Calculated properties

MoCl* dissociation into Mo* and Cl* on O-precovered, Si-terminated tetragonal MoSi2(112) (12.1 O/nm²), 1.24 nm² cell | r²SCAN+rVV10//rev-vdW-DF2 (remark: the same calculation in rev-vdW-DF2 missed its lab check on clean surfaces' barriers; the layer has a lower arrangement that the search missed; the saddle has no imaginary mode on a rigid slab; the surface itself rearranges; the layer rearranges into a higher form than its reference, and a lower one may exist; may include a further rebuilding of the surface) | energy of the transition state less that on the clean surface, both relative to the gas 1.15 eV
the reaction Ru(PhEt)(chd)* + O* → Ru(chd)* + cyclo[C(CH2CH3)(O)CHCHCHCHCH]* on Ru(0001) precovered with 7.5 O per nm², 1.59 nm² cell, PhEt: ethylbenzene, chd: 1,3-cyclohexadiene | rev-vdW-DF2 (remark: this method missed its lab check on clean surfaces' barriers; the clean surface's value is doubtful; only an estimate, as no saddle converged; the clean surface's cell may differ in width; it binds differently on the clean surface) | energy of the transition state less that on the clean surface, both relative to the gas 1.06 eV
the reaction Mo(CH2CHCH2)Cp(CO)2* → MoCp(CO)2* + CH2CHCH2* on Mo(110) precovered with 4.6 H per nm², 1.75 nm² cell | RPBE//rev-vdW-DF2 (remark: only an estimate, as no saddle converged; the clean surface's value is doubtful) | energy of the transition state less that on the clean surface, both relative to the gas 0.08 eV
the reaction O2* → 2 O* on Ir(111) precovered with 1.2 (MeCp) per nm², 1.61 nm² cell | r²SCAN+rVV10//rev-vdW-DF2 (remark: the same calculation in rev-vdW-DF2 missed its lab check on clean surfaces' barriers; the clean surface's cell may differ in width) | energy of the transition state less that on the clean surface, both relative to the gas -0.20 eV
the reaction Ti(CH3CH(CH3)O)4* → Ti(CH3CH(CH3)O)3(CH3C(CH3)O)* + H* on Al-terminated Al3Ti(110) precovered with 5.9 CH3 per nm², 1.87 nm² cell | optB88-vdW//rev-vdW-DF2 (remark: the same calculation in rev-vdW-DF2 missed its lab check on clean surfaces' barriers; the barrier may be too low, as DFT didn't follow the whole path; it binds differently on the clean surface) | energy of the transition state less that on the clean surface, both relative to the gas 2.52 eV
the reaction CoCl* + H* → Co* + HCl* on Si-terminated CoSi2(111) precovered with 8.1 Cl per nm², 1.12 nm² cell | r²SCAN+rVV10//rev-vdW-DF2 (remark: the same calculation in rev-vdW-DF2 missed its lab check on clean surfaces' barriers; the layer rearranges into a higher form than its reference, and a lower one may exist; only an estimate, as no saddle converged) | energy of the transition state less that on the clean surface, both relative to the gas 2.75 eV
reaction Si2Cl6* → 2 SiCl3* on Ni/Si-terminated NiSi(111) precovered with 2.6 Si per nm², 1.16 nm² cell | optB88-vdW//rev-vdW-DF2 (remark: the same calculation in rev-vdW-DF2 missed its lab check on clean surfaces' barriers; only an estimate, as no saddle converged; the clean surface's value is doubtful; it binds differently on the clean surface) | energy of the transition state less that on the clean surface, both relative to the gas 0.38 eV
reaction Al(CH3)* → Al* + CH3* on Al/Sc-terminated Al3Sc(111) precovered with 9.5 C per nm², 1.16 nm² cell | RPBE//rev-vdW-DF2 (remark: the layer has a lower arrangement that the search missed; the barrier may be far too high, as the path may not begin at the reactant's lowest pose; the surface itself rearranges; may include a further rebuilding of the surface; the top lies below the separated reactants or products) | energy of the transition state less that on the clean surface, both relative to the gas -1.23 eV
the reaction RhCp(CO)2* + H* → Rh(CO)2* + CpH* on Rh(111) precovered with 5.1 H per nm², 1.57 nm² cell | optB88-vdW//rev-vdW-DF2 (remark: the same calculation in rev-vdW-DF2 missed its lab check on clean surfaces' barriers; the clean surface's value is doubtful; only an estimate, as no saddle converged; the clean surface's cell may differ in width) | energy of the transition state less that on the clean surface, both relative to the gas 1.56 eV
surface reaction SiH3Cl_ad → SiH3_ad + Cl_ad on Si-precovered, Si-terminated C54-TiSi2(111) (8.8 Si_ad nm⁻²), 1.36 nm² cell | optB88-vdW//rev-vdW-DF2 (remark: the same calculation in rev-vdW-DF2 missed its lab check on clean surfaces' barriers; the clean surface's value is doubtful) | energy of the transition state less that on the clean surface, both relative to the gas 0.27 eV
reaction Co(CO)3(NO)* → Co(CO)3* + NO* on Co/Si-terminated CoSi(100) precovered with 6.8 Cl per nm², 1.17 nm² cell | RPBE//rev-vdW-DF2 (remark: the surface itself rearranges; the layer rearranges into a higher form than its reference, and a lower one may exist; the clean surface's value is doubtful) | energy of the transition state less that on the clean surface, both relative to the gas 3.12 eV
reaction Ru(chd)* → Ru* + chd* on Al-terminated RuAl(100) precovered with 9.3 Al per nm², 1.07 nm² cell, chd: 1,3-cyclohexadiene | rev-vdW-DF2 (remark: this method missed its lab check on clean surfaces' barriers; only an estimate, as no saddle converged; the clean surface's value is doubtful) | energy of the transition state less that on the clean surface, both relative to the gas -1.02 eV
reaction AlH3(N(CH3)3)* → AlH2(N(CH3)3)* + H* on Al-terminated θ-CuAl2(001) precovered with 1.1 dmap per nm², 1.83 nm² cell, dmap: 1-dimethylamino-2-propoxide | RPBE//rev-vdW-DF2 (remark: the surface itself rearranges; the clean surface's cell may differ in width) | energy of the transition state less that on the clean surface, both relative to the gas 0.17 eV
reaction Ni(Cp)* → Ni(cyclo[CCHCHCHCH])* + H* on Al/Ni-terminated NiAl(110) precovered with 1.8 Ni(Cp) per nm², 1.64 nm² cell | r²SCAN+rVV10//rev-vdW-DF2 (remark: the same calculation in rev-vdW-DF2 missed its lab check on clean surfaces' barriers; the clean surface's cell may differ in width) | energy of the transition state less that on the clean surface, both relative to the gas 0.04 eV